Computed values

Calculations on HfSeTe [P3m1] (under biaxial strain of +2% in the (0001) plane) with rVV10 yield a volume per atom of 30 Å^3/atom.